DFT results

monoclinic Cd3AlGaSnO8 (No. 8) by revTPSS -> electron effective mass 0.17 mₑ